Relaxed structures from a DFT study of these cases:
- tetrakis(tert-butoxo)hafnium adsorbed on Ru(0001), with a quarter layer of O in hcp hollows (2×2)
- the reaction Hf(OtBu)4 → Hf(OtBu)3* + OtBu* (Hf(OtBu)4 = tetrakis(tert-butoxo)hafnium) on Ru(0001), with a quarter layer of O in hcp hollows (2×2)
- the reaction Hf(OtBu)4 → C16H35HfO4* + H* (by C-H scission, on the surface's metal atoms; Hf(OtBu)4 = tetrakis(tert-butoxo)hafnium) on Ru(0001), with a quarter layer of O in hcp hollows (2×2)

They can include metastable forms and reference structures, such as a clean host or a free molecule. Learned potentials proposed many of the starting structures, and made any amorphous part.

A slab (O7Ru112), relaxed in r2SCAN+rVV10 with the first 56 atoms held:
119
Lattice="14.2712 0 0 -7.1356 12.3592 0 0 0 30" pbc="T T F"
Ru 4.077 0.589 6
Ru 11.213 0.589 6
Ru -0.51 1.471 6
Ru 6.626 1.471 6
Ru 2.039 2.354 6
Ru 9.174 2.354 6
Ru 4.587 3.237 6
Ru 11.723 3.237 6
Ru 0 4.12 6
Ru 7.136 4.12 6
Ru 2.548 5.003 6
Ru 9.684 5.003 6
Ru -2.039 5.885 6
Ru 5.097 5.885 6
Ru 0.51 6.768 6
Ru 7.645 6.768 6
Ru -4.078 7.651 6
Ru 3.058 7.651 6
Ru -1.529 8.534 6
Ru 5.607 8.534 6
Ru 1.019 9.417 6
Ru 8.155 9.417 6
Ru -3.568 10.299 6
Ru 3.568 10.299 6
Ru -1.019 11.182 6
Ru 6.116 11.182 6
Ru -5.606 12.065 6
Ru 1.529 12.065 6
Ru 5.606 0.294 8.126
Ru 12.742 0.294 8.126
Ru 1.019 1.177 8.126
Ru 8.155 1.177 8.126
Ru 3.568 2.06 8.126
Ru 10.703 2.06 8.126
Ru -1.019 2.943 8.126
Ru 6.116 2.943 8.126
Ru 1.529 3.826 8.126
Ru 8.665 3.826 8.126
Ru 4.078 4.708 8.126
Ru 11.213 4.708 8.126
Ru -0.51 5.591 8.126
Ru 6.626 5.591 8.126
Ru 2.039 6.474 8.126
Ru 9.174 6.474 8.126
Ru -2.549 7.357 8.126
Ru 4.587 7.357 8.126
Ru 0 8.239 8.126
Ru 7.136 8.239 8.126
Ru -4.587 9.122 8.126
Ru 2.548 9.122 8.126
Ru -2.039 10.005 8.126
Ru 5.097 10.005 8.126
Ru 0.51 10.888 8.126
Ru 7.645 10.888 8.126
Ru -4.077 11.771 8.126
Ru 3.058 11.771 8.126
Ru 4.077 0.588 10.218
Ru 9.174 2.354 10.218
Ru 0 4.119 10.218
Ru 5.096 5.884 10.218
Ru -4.077 7.65 10.218
Ru 1.02 9.416 10.218
Ru 6.116 11.182 10.217
Ru 11.232 0.61 10.276
Ru 6.636 1.443 10.277
Ru -0.538 1.476 10.277
Ru 2.057 2.375 10.276
Ru 4.559 3.242 10.277
Ru 11.732 3.209 10.277
Ru 7.154 4.14 10.276
Ru 2.558 4.974 10.277
Ru 9.655 5.007 10.277
Ru -2.02 5.906 10.276
Ru 7.655 6.74 10.277
Ru 0.481 6.773 10.277
Ru 3.077 7.672 10.276
Ru -1.519 8.506 10.277
Ru 5.578 8.539 10.277
Ru 8.174 9.438 10.276
Ru -3.596 10.304 10.277
Ru 3.577 10.271 10.277
Ru -1.001 11.204 10.276
Ru -5.597 12.037 10.277
Ru 1.501 12.07 10.277
Ru 1.019 1.176 12.274
Ru 6.116 2.942 12.274
Ru 11.213 4.707 12.273
Ru 2.039 6.473 12.273
Ru 7.135 8.238 12.274
Ru -2.039 10.004 12.273
Ru 3.058 11.77 12.273
Ru 5.696 0.276 12.371
Ru 12.712 0.38 12.371
Ru 8.095 1.106 12.372
Ru 10.793 2.042 12.371
Ru 3.538 2.146 12.371
Ru -1.079 2.872 12.372
Ru 1.619 3.807 12.371
Ru 8.635 3.912 12.371
Ru 4.017 4.638 12.372
Ru 6.716 5.573 12.371
Ru -0.54 5.677 12.371
Ru 9.115 6.404 12.371
Ru -2.458 7.338 12.371
Ru 4.557 7.442 12.371
Ru -0.06 8.169 12.372
Ru 2.638 9.104 12.371
Ru -4.617 9.208 12.371
Ru 5.037 9.934 12.373
Ru 7.735 10.87 12.371
Ru 0.479 10.974 12.371
Ru -4.138 11.7 12.372
O 4.078 0.587 13.499
O 9.175 2.353 13.499
O 0 4.119 13.499
O 5.097 5.884 13.499
O -4.077 7.649 13.499
O 1.02 9.416 13.499
O 6.116 11.182 13.499

A slab (C16H36HfO11Ru112), relaxed in r2SCAN+rVV10 with the first 56 atoms held:
176
Lattice="14.2712 0 0 -7.1356 12.3592 0 0 0 30" pbc="T T F"
Ru 4.077 0.588 6
Ru 11.213 0.588 6
Ru -0.51 1.471 6
Ru 6.626 1.471 6
Ru 2.039 2.354 6
Ru 9.174 2.354 6
Ru 4.587 3.237 6
Ru 11.723 3.237 6
Ru 0 4.12 6
Ru 7.136 4.12 6
Ru 2.548 5.003 6
Ru 9.684 5.003 6
Ru -2.039 5.885 6
Ru 5.097 5.885 6
Ru 0.51 6.768 6
Ru 7.645 6.768 6
Ru -4.077 7.651 6
Ru 3.058 7.651 6
Ru -1.529 8.534 6
Ru 5.607 8.534 6
Ru 1.019 9.416 6
Ru 8.155 9.416 6
Ru -3.568 10.299 6
Ru 3.568 10.299 6
Ru -1.019 11.182 6
Ru 6.116 11.182 6
Ru -5.606 12.065 6
Ru 1.529 12.065 6
Ru 5.606 0.294 8.126
Ru 12.742 0.294 8.126
Ru 1.019 1.177 8.126
Ru 8.155 1.177 8.126
Ru 3.568 2.06 8.126
Ru 10.703 2.06 8.126
Ru -1.019 2.943 8.126
Ru 6.116 2.943 8.126
Ru 1.529 3.826 8.126
Ru 8.665 3.826 8.126
Ru 4.077 4.708 8.126
Ru 11.213 4.708 8.126
Ru -0.51 5.591 8.126
Ru 6.626 5.591 8.126
Ru 2.039 6.474 8.126
Ru 9.174 6.474 8.126
Ru -2.548 7.357 8.126
Ru 4.587 7.357 8.126
Ru 0 8.24 8.126
Ru 7.136 8.24 8.126
Ru -4.587 9.122 8.126
Ru 2.548 9.122 8.126
Ru -2.039 10.005 8.126
Ru 5.097 10.005 8.126
Ru 0.51 10.888 8.126
Ru 7.645 10.888 8.126
Ru -4.077 11.771 8.126
Ru 3.058 11.771 8.126
Ru 4.075 0.589 10.216
Ru 9.174 2.354 10.217
Ru 0 4.119 10.217
Ru 5.097 5.885 10.217
Ru -4.077 7.649 10.216
Ru 1.021 9.418 10.216
Ru 6.116 11.182 10.217
Ru 11.231 0.609 10.285
Ru 6.635 1.444 10.275
Ru -0.537 1.477 10.285
Ru 2.059 2.375 10.279
Ru 4.559 3.243 10.276
Ru 11.733 3.21 10.285
Ru 7.154 4.142 10.275
Ru 2.56 4.975 10.276
Ru 9.656 5.01 10.28
Ru -2.021 5.907 10.275
Ru 7.655 6.74 10.276
Ru 0.482 6.774 10.275
Ru 3.077 7.672 10.275
Ru -1.519 8.506 10.274
Ru 5.578 8.538 10.276
Ru 8.174 9.437 10.274
Ru -3.596 10.305 10.274
Ru 3.577 10.271 10.28
Ru -1.001 11.203 10.273
Ru -5.596 12.038 10.276
Ru 1.501 12.07 10.276
Ru 1.025 1.176 12.305
Ru 6.115 2.944 12.271
Ru 11.211 4.713 12.305
Ru 2.04 6.474 12.271
Ru 7.135 8.238 12.271
Ru -2.039 10.005 12.269
Ru 3.055 11.766 12.305
Ru 5.698 0.277 12.37
Ru 12.713 0.38 12.364
Ru 8.085 1.112 12.362
Ru 10.793 2.042 12.364
Ru 3.55 2.151 12.365
Ru -1.079 2.874 12.364
Ru 1.624 3.818 12.365
Ru 8.624 3.91 12.365
Ru 4.019 4.64 12.373
Ru 6.714 5.574 12.372
Ru -0.531 5.684 12.361
Ru 9.105 6.413 12.366
Ru -2.458 7.353 12.36
Ru 4.558 7.441 12.371
Ru -0.06 8.169 12.371
Ru 2.636 9.092 12.365
Ru -4.617 9.21 12.37
Ru 5.045 9.926 12.366
Ru 7.737 10.86 12.361
Ru 0.468 10.968 12.36
Ru -4.125 11.694 12.361
O 4.08 0.591 13.504
O 9.174 2.346 13.496
O -0.006 4.125 13.496
O 5.098 5.885 13.508
O -4.079 7.651 13.504
O 1.022 9.414 13.504
O 6.125 11.186 13.497
H 0.723 1.512 14.317
H 11.076 4.288 14.316
H 3.501 11.869 14.319
H 2.167 0.571 14.923
H -3.094 6.007 14.926
H 1.959 11.091 14.917
C 1.147 0.88 15.142
C -2.858 4.966 15.144
C 2.741 11.814 15.143
H 0.5 0.008 15.251
H 9.448 0.453 15.257
H -1.78 4.836 15.254
H 1.488 3.635 15.393
H 8.851 3.897 15.387
H 4.956 10.139 15.393
H 3.496 9.286 15.934
H 2.95 2.8 15.955
H 8.85 5.58 15.951
C 1.912 3.035 16.201
C 9.16 4.561 16.196
C 4.218 10.064 16.194
C 1.095 1.764 16.391
C 10.668 4.48 16.39
C 3.526 11.406 16.392
O 11.64 0.031 16.64
O -0.25 2.118 16.624
O 11.026 3.135 16.62
H 1.893 3.63 17.116
H 8.65 4.249 17.11
H 4.734 9.772 17.111
Hf 12.23 1.764 17.246
H 2.654 0.678 17.447
H 1.796 10.593 17.429
H -3.432 6.371 17.45
C 1.609 0.959 17.584
C 11.111 5.322 17.586
C 2.565 11.354 17.579
H 1.017 0.048 17.71
H -2.077 5.257 17.715
H 2.075 12.322 17.714
H 1.522 1.559 18.491
H 10.629 4.948 18.491
H 3.121 11.115 18.487
O 12.233 1.777 19.157
C 12.23 1.766 20.569
H 5.044 11.969 20.641
H 10.582 0.374 20.668
H -0.013 1.034 20.683
H -0.149 2.8 20.668
H 10.388 2.887 20.662
H 11.849 3.888 20.697
C 11.608 0.453 21.032
C -0.598 1.88 21.048
C 11.405 2.955 21.051
H 11.596 0.389 22.122
H -0.547 1.893 22.138
H 11.36 2.983 22.141

A slab (C16H36HfO11Ru112), relaxed in r2SCAN+rVV10 with the first 56 atoms held:
176
Lattice="14.2712 0 0 -7.1356 12.3592 0 0 0 30" pbc="T T F"
Ru 4.077 0.588 6
Ru 11.213 0.588 6
Ru -0.51 1.471 6
Ru 6.626 1.471 6
Ru 2.039 2.354 6
Ru 9.174 2.354 6
Ru 4.587 3.237 6
Ru 11.723 3.237 6
Ru 0 4.12 6
Ru 7.136 4.12 6
Ru 2.548 5.003 6
Ru 9.684 5.003 6
Ru -2.039 5.885 6
Ru 5.097 5.885 6
Ru 0.51 6.768 6
Ru 7.645 6.768 6
Ru -4.077 7.651 6
Ru 3.058 7.651 6
Ru -1.529 8.534 6
Ru 5.607 8.534 6
Ru 1.019 9.416 6
Ru 8.155 9.416 6
Ru -3.568 10.299 6
Ru 3.568 10.299 6
Ru -1.019 11.182 6
Ru 6.116 11.182 6
Ru -5.606 12.065 6
Ru 1.529 12.065 6
Ru 5.606 0.294 8.126
Ru 12.742 0.294 8.126
Ru 1.019 1.177 8.126
Ru 8.155 1.177 8.126
Ru 3.568 2.06 8.126
Ru 10.703 2.06 8.126
Ru -1.019 2.943 8.126
Ru 6.116 2.943 8.126
Ru 1.529 3.826 8.126
Ru 8.665 3.826 8.126
Ru 4.077 4.708 8.126
Ru 11.213 4.708 8.126
Ru -0.51 5.591 8.126
Ru 6.626 5.591 8.126
Ru 2.039 6.474 8.126
Ru 9.174 6.474 8.126
Ru -2.548 7.357 8.126
Ru 4.587 7.357 8.126
Ru 0 8.24 8.126
Ru 7.136 8.24 8.126
Ru -4.587 9.122 8.126
Ru 2.548 9.122 8.126
Ru -2.039 10.005 8.126
Ru 5.097 10.005 8.126
Ru 0.51 10.888 8.126
Ru 7.645 10.888 8.126
Ru -4.077 11.771 8.126
Ru 3.058 11.771 8.126
Ru 4.076 0.59 10.222
Ru 9.177 2.353 10.222
Ru 0 4.118 10.213
Ru 5.094 5.884 10.216
Ru -4.076 7.649 10.219
Ru 1.024 9.404 10.199
Ru 6.115 11.182 10.217
Ru 11.215 0.589 10.296
Ru 6.635 1.448 10.281
Ru -0.535 1.477 10.269
Ru 2.056 2.379 10.274
Ru 4.558 3.246 10.278
Ru 11.735 3.212 10.272
Ru 7.149 4.14 10.272
Ru 2.557 4.981 10.278
Ru 9.653 5.005 10.268
Ru -2.02 5.906 10.277
Ru 7.647 6.74 10.27
Ru 0.481 6.769 10.273
Ru 3.079 7.669 10.274
Ru -1.529 8.523 10.293
Ru 5.578 8.54 10.279
Ru 8.175 9.435 10.263
Ru -3.565 10.298 10.292
Ru 3.572 10.29 10.293
Ru -1.02 11.196 10.268
Ru -5.595 12.041 10.264
Ru 1.524 12.076 10.268
Ru 1.021 1.179 12.268
Ru 6.111 2.948 12.282
Ru 11.21 4.707 12.269
Ru 2.034 6.48 12.279
Ru 7.137 8.24 12.269
Ru 7.761 10.868 12.338
Ru 0.489 10.955 12.272
Ru -4.14 11.713 12.349
Ru 5.696 0.29 12.363
Ru 12.732 0.38 12.352
Ru 8.088 1.114 12.364
Ru 10.796 2.053 12.355
Ru 3.531 2.16 12.366
Ru -1.08 2.872 12.361
Ru 1.613 3.81 12.372
Ru 8.628 3.916 12.36
Ru 4.014 4.643 12.375
Ru 6.704 5.572 12.37
Ru -0.539 5.672 12.37
Ru 9.096 6.384 12.354
Ru -2.463 7.325 12.367
Ru 4.556 7.438 12.373
Ru -0.062 8.158 12.358
Ru 2.641 9.094 12.36
Ru -4.622 9.192 12.351
Ru 5.046 9.926 12.372
Ru -1.984 10.016 12.41
Ru 3.019 11.742 12.417
O 4.074 0.601 13.478
O 9.175 2.358 13.475
O -0.005 4.121 13.506
O 5.089 5.889 13.513
O -4.111 7.605 13.469
O 6.167 11.181 13.453
O 1.008 9.44 13.554
H 11.902 0.83 14.579
H -4.288 9.752 14.577
O -1.507 10.264 14.631
O 2.552 11.548 14.676
H 5.65 2.117 14.941
H 1.762 7.298 14.924
H -2.467 7.835 14.932
H 4.426 9.988 15.002
Hf 0.546 10.874 15.148
H -3.866 11.379 15.157
H 10.535 1.605 15.398
H 8.071 2.565 15.356
H 0.078 7.099 15.428
C -3.843 10.315 15.402
C 11.297 0.831 15.494
C -2.425 9.86 15.703
H 5.6 11.119 15.658
C 3.531 11.83 15.74
C 1.108 7.101 15.784
C 4.597 10.721 15.794
C -2.349 8.353 15.881
O 7.176 0.174 16.004
H 4.702 1.099 16.018
C 5.475 1.867 15.994
H 1.344 6.104 16.162
H 11.969 1.086 16.317
H -1.386 8.085 16.301
H 3.423 8.364 16.281
H -4.482 10.143 16.271
C 7.836 2.47 16.414
O 0.96 9.446 16.387
H 5.104 2.763 16.498
C 6.777 1.39 16.631
H -3.136 8.003 16.554
H 4.565 10.192 16.744
H 7.458 3.43 16.773
C 1.355 8.157 16.863
H 8.758 2.253 16.955
C -2.041 10.531 17.021
H -2.177 11.606 16.952
C 2.849 11.906 17.109
H 9.278 0.368 17.158
C 2.845 8.161 17.181
H -1.016 10.314 17.325
H 2.338 10.978 17.363
H 3.142 7.182 17.563
H -2.695 10.148 17.807
H 3.084 8.91 17.938
H 3.625 12.072 17.86
H -0.496 7.812 17.974
C 6.6 1.151 18.132
C 0.578 7.859 18.145
H 5.776 0.47 18.342
H 7.512 0.727 18.555
H 6.396 2.097 18.636
H 0.897 6.904 18.566
H 0.773 8.644 18.88

A slab (C16H36HfO11Ru112), relaxed in r2SCAN+rVV10 with the first 56 atoms held:
176
Lattice="14.2712 0 0 -7.1356 12.3592 0 0 0 30" pbc="T T F"
Ru 4.077 0.588 6
Ru 11.213 0.588 6
Ru -0.51 1.471 6
Ru 6.626 1.471 6
Ru 2.039 2.354 6
Ru 9.174 2.354 6
Ru 4.587 3.237 6
Ru 11.723 3.237 6
Ru 0 4.12 6
Ru 7.136 4.12 6
Ru 2.548 5.003 6
Ru 9.684 5.003 6
Ru -2.039 5.885 6
Ru 5.097 5.885 6
Ru 0.51 6.768 6
Ru 7.645 6.768 6
Ru -4.077 7.651 6
Ru 3.058 7.651 6
Ru -1.529 8.534 6
Ru 5.607 8.534 6
Ru 1.019 9.416 6
Ru 8.155 9.416 6
Ru -3.568 10.299 6
Ru 3.568 10.299 6
Ru -1.019 11.182 6
Ru 6.116 11.182 6
Ru -5.606 12.065 6
Ru 1.529 12.065 6
Ru 5.606 0.294 8.126
Ru 12.742 0.294 8.126
Ru 1.019 1.177 8.126
Ru 8.155 1.177 8.126
Ru 3.568 2.06 8.126
Ru 10.703 2.06 8.126
Ru -1.019 2.943 8.126
Ru 6.116 2.943 8.126
Ru 1.529 3.826 8.126
Ru 8.665 3.826 8.126
Ru 4.077 4.708 8.126
Ru 11.213 4.708 8.126
Ru -0.51 5.591 8.126
Ru 6.626 5.591 8.126
Ru 2.039 6.474 8.126
Ru 9.174 6.474 8.126
Ru -2.548 7.357 8.126
Ru 4.587 7.357 8.126
Ru 0 8.24 8.126
Ru 7.136 8.24 8.126
Ru -4.587 9.122 8.126
Ru 2.548 9.122 8.126
Ru -2.039 10.005 8.126
Ru 5.097 10.005 8.126
Ru 0.51 10.888 8.126
Ru 7.645 10.888 8.126
Ru -4.077 11.771 8.126
Ru 3.058 11.771 8.126
Ru 4.078 0.591 10.216
Ru 9.173 2.355 10.216
Ru -0.002 4.121 10.217
Ru 5.097 5.885 10.218
Ru -4.078 7.65 10.217
Ru 1.02 9.415 10.217
Ru 6.115 11.18 10.216
Ru 11.232 0.61 10.273
Ru 6.635 1.444 10.277
Ru -0.538 1.478 10.274
Ru 2.058 2.377 10.274
Ru 4.56 3.243 10.282
Ru 11.733 3.21 10.277
Ru 7.152 4.141 10.286
Ru 2.559 4.975 10.277
Ru 9.656 5.008 10.285
Ru -2.019 5.905 10.28
Ru 7.654 6.742 10.287
Ru 0.482 6.774 10.277
Ru 3.077 7.674 10.276
Ru -1.518 8.505 10.277
Ru 5.58 8.54 10.28
Ru 8.172 9.438 10.273
Ru -3.595 10.306 10.273
Ru 3.577 10.271 10.275
Ru -1 11.202 10.274
Ru -5.597 12.039 10.271
Ru 1.5 12.069 10.274
Ru 1.019 1.178 12.269
Ru 6.114 2.937 12.307
Ru 11.217 4.708 12.305
Ru 2.039 6.475 12.273
Ru 7.136 8.246 12.305
Ru -2.038 10.004 12.271
Ru 3.058 11.769 12.27
Ru 5.692 0.262 12.358
Ru 12.71 0.385 12.369
Ru 8.101 1.096 12.361
Ru 10.792 2.032 12.361
Ru 3.526 2.142 12.365
Ru -1.07 2.867 12.364
Ru 1.619 3.809 12.372
Ru 8.634 3.911 12.364
Ru 4.009 4.643 12.37
Ru 6.713 5.574 12.366
Ru -0.529 5.682 12.367
Ru 9.113 6.405 12.365
Ru -2.455 7.349 12.365
Ru 4.548 7.443 12.367
Ru -0.059 8.171 12.374
Ru 2.636 9.106 12.372
Ru -4.609 9.217 12.357
Ru 5.027 9.944 12.366
Ru 7.733 10.888 12.355
Ru 0.48 10.973 12.371
Ru -4.141 11.699 12.368
O 4.071 0.584 13.5
O 9.173 2.352 13.496
O -0.001 4.122 13.506
O 5.1 5.886 13.504
O -4.084 7.658 13.493
O 1.019 9.417 13.506
O 6.11 11.188 13.502
H 10.9 5.032 14.301
H 6.299 3.296 14.382
H 7.101 7.864 14.391
H 5.532 1.699 14.83
H 7.263 9.642 14.784
H -1.926 4.215 15.047
C 6.239 2.467 15.136
C 7.417 8.628 15.149
H 7.239 2.043 15.229
H 10.719 3.474 15.169
C 11.279 4.409 15.155
H 8.479 8.462 15.34
H 4.839 7.611 15.397
H -2.928 7.169 15.511
H 4.606 4.678 15.579
H 4.81 9.37 15.631
H 3.696 3.19 15.905
C 5.091 8.418 16.088
H -1.489 6.438 16.249
C 4.478 3.854 16.283
C 10.98 5.241 16.406
C -2.567 6.581 16.356
C 6.58 8.384 16.405
C 5.794 3.104 16.454
O 9.589 5.47 16.458
O 6.792 4.003 16.863
O 6.908 7.114 16.913
H 4.509 8.282 17.003
H 6.684 10.437 17.102
H 4.899 1.284 17.231
H 4.156 4.264 17.243
Hf 7.872 5.514 17.348
H -2.756 7.14 17.275
C 5.669 2.006 17.51
C 6.942 9.436 17.453
H 6.619 1.481 17.624
H -1.796 4.251 17.637
C 11.4 4.441 17.639
H 10.877 3.482 17.666
H 8.012 9.404 17.668
H 6.396 9.233 18.376
H 5.402 2.452 18.469
H 11.143 5.002 18.54
O 8.171 5.488 19.24
H 6.276 6.939 20.379
H 6.098 4.434 20.493
C 7.928 5.57 20.631
H 7.847 7.727 20.592
H 7.542 3.45 20.778
C 7.225 6.892 20.919
C 7.047 4.39 21.031
H 9.906 6.337 21.019
H 9.783 4.572 21.108
C 9.275 5.508 21.344
H 7.023 7.005 21.986
H 6.84 4.4 22.102
H 9.147 5.572 22.426

A slab (C16H36HfO11Ru112), relaxed in r2SCAN+rVV10 with the first 56 atoms held:
176
Lattice="14.2712 0 0 -7.1356 12.3592 0 0 0 30" pbc="T T F"
Ru 4.077 0.588 6
Ru 11.213 0.588 6
Ru -0.51 1.471 6
Ru 6.626 1.471 6
Ru 2.039 2.354 6
Ru 9.174 2.354 6
Ru 4.587 3.237 6
Ru 11.723 3.237 6
Ru 0 4.12 6
Ru 7.136 4.12 6
Ru 2.548 5.003 6
Ru 9.684 5.003 6
Ru -2.039 5.885 6
Ru 5.097 5.885 6
Ru 0.51 6.768 6
Ru 7.645 6.768 6
Ru -4.077 7.651 6
Ru 3.058 7.651 6
Ru -1.529 8.534 6
Ru 5.607 8.534 6
Ru 1.019 9.416 6
Ru 8.155 9.416 6
Ru -3.568 10.299 6
Ru 3.568 10.299 6
Ru -1.019 11.182 6
Ru 6.116 11.182 6
Ru -5.606 12.065 6
Ru 1.529 12.065 6
Ru 5.606 0.294 8.126
Ru 12.742 0.294 8.126
Ru 1.019 1.177 8.126
Ru 8.155 1.177 8.126
Ru 3.568 2.06 8.126
Ru 10.703 2.06 8.126
Ru -1.019 2.943 8.126
Ru 6.116 2.943 8.126
Ru 1.529 3.826 8.126
Ru 8.665 3.826 8.126
Ru 4.077 4.708 8.126
Ru 11.213 4.708 8.126
Ru -0.51 5.591 8.126
Ru 6.626 5.591 8.126
Ru 2.039 6.474 8.126
Ru 9.174 6.474 8.126
Ru -2.548 7.357 8.126
Ru 4.587 7.357 8.126
Ru 0 8.24 8.126
Ru 7.136 8.24 8.126
Ru -4.587 9.122 8.126
Ru 2.548 9.122 8.126
Ru -2.039 10.005 8.126
Ru 5.097 10.005 8.126
Ru 0.51 10.888 8.126
Ru 7.645 10.888 8.126
Ru -4.077 11.771 8.126
Ru 3.058 11.771 8.126
Ru 4.084 0.593 10.214
Ru 9.172 2.352 10.217
Ru -0.006 4.125 10.221
Ru -4.071 7.649 10.219
Ru 3.074 7.629 10.245
Ru 0.997 9.402 10.231
Ru 3.599 10.297 10.211
Ru 6.107 11.174 10.247
Ru 1.507 12.085 10.245
Ru 11.224 0.606 10.274
Ru 6.629 1.445 10.279
Ru -0.539 1.478 10.272
Ru 2.053 2.374 10.273
Ru 4.555 3.241 10.274
Ru 11.728 3.207 10.275
Ru 7.154 4.137 10.266
Ru 2.548 4.985 10.28
Ru 9.655 5.007 10.269
Ru -2.023 5.904 10.274
Ru 5.09 5.9 10.25
Ru 7.652 6.74 10.27
Ru 0.488 6.773 10.276
Ru -1.517 8.508 10.28
Ru 5.567 8.54 10.293
Ru 8.177 9.438 10.271
Ru -3.581 10.306 10.279
Ru -1.016 11.203 10.259
Ru -5.587 12.046 10.267
Ru 2.528 9.149 12.243
Ru 1.016 1.179 12.269
Ru 6.112 2.942 12.271
Ru 11.205 4.697 12.271
Ru 6.714 5.549 12.349
Ru 2.022 6.505 12.29
Ru 7.149 8.237 12.287
Ru -4.611 9.218 12.347
Ru -2.005 10.008 12.298
Ru 0.555 10.94 12.319
Ru 7.76 10.901 12.341
Ru 3.008 11.708 12.276
Ru 5.716 0.281 12.361
Ru 12.709 0.395 12.361
Ru 8.094 1.148 12.368
Ru 10.78 2.039 12.371
Ru 3.54 2.148 12.373
Ru -1.088 2.869 12.37
Ru 1.61 3.809 12.365
Ru 8.633 3.914 12.368
Ru 4.01 4.631 12.37
Ru -0.536 5.656 12.354
Ru 9.113 6.393 12.354
Ru -2.492 7.322 12.357
Ru 4.53 7.452 12.438
Ru -0.017 8.191 12.43
Ru 5.043 9.94 12.424
Ru -4.127 11.712 12.366
O 4.097 0.585 13.498
O 9.171 2.367 13.517
O -0.012 4.114 13.505
O 5.116 5.836 13.497
O -4.124 7.663 13.493
O 6.167 11.245 13.482
O 2.079 10.486 13.744
H 7.246 9.153 14.16
H -2.376 9.587 14.21
H 6.864 7.334 14.313
H -1.81 6.973 14.463
O 4.516 8.761 14.48
O 0.229 8.53 14.611
C 6.917 8.315 14.814
H 2.696 4.584 14.864
H -1.104 10.725 14.887
Hf 2.317 8.779 15.067
C -1.733 9.859 15.089
H 0.902 11.997 15.214
H 3.553 12.091 15.154
C -1.759 7.384 15.482
H 7.726 8.223 15.541
C -0.908 8.646 15.511
C 5.594 8.646 15.486
H 0.394 5.356 15.575
H 5.886 10.792 15.596
H 4.129 4.99 15.811
H -2.78 7.592 15.803
H -2.477 10.132 15.843
C 3.078 4.721 15.882
H 5.126 6.59 15.932
O 2.357 7.03 15.917
H -1.339 6.598 16.102
C 3.431 12.328 16.214
H 10.34 1.034 16.291
C 5.716 9.948 16.259
C 0.97 12.106 16.299
H 2.998 3.764 16.4
H 8.072 0.814 16.528
C 5.282 7.527 16.461
O 2.391 10.123 16.452
C 0.793 5.324 16.589
C 2.248 5.78 16.598
H 4.374 12.146 16.723
H 4.808 10.113 16.834
C 2.282 11.515 16.816
H 0.097 11.645 16.759
H 0.721 4.295 16.948
C -0.426 8.839 16.948
H 4.397 7.764 17.044
H 6.553 9.871 16.956
H 0.081 9.786 17.091
H 0.186 5.948 17.245
H 6.122 7.41 17.151
H 0.262 8.04 17.224
H -1.286 8.794 17.62
C 2.711 5.946 18.047
H 3.789 6.078 18.118
C 2.329 11.572 18.338
H 2.221 6.812 18.5
H 2.442 5.059 18.623
H 9.407 0.247 18.685
H 3.26 11.135 18.703
H 1.495 11.014 18.768
